At the r²SCAN level, Ta5NbMn4 [P4/mmm] shows a real part of the dielectric constant at a wavelength of 633 nm of 9.8 and an imaginary part of the dielectric function at 633 nm of 31.
At the r2SCAN shifted to the HSE06 gap level, Ca4P2O [I4/mmm] shows a calculated optical absorption onset relative to Eg of 0.25 eV, a lowest photon energy with direct absorption coefficient α_dir ≥ 10 μm⁻¹ of 3.11 eV, a direct contribution to the absorption coefficient at 589 nm of 0.00 per μm and a photovoltaic efficiency limit of a 0.5 μm film from direct optical transitions of 14.0 %.
According to r²SCAN, PtCuGa [C2/m] has a 46 component of the elastic stiffness tensor in Voigt notation of 1.9 GPa.
At the r²SCAN level, Sc2Mg2Ag2AuZn [P-4m2] shows a bulk resistivity times mean free path along the axis where the product is largest of 12.6 ×10⁻¹⁶ Ω m².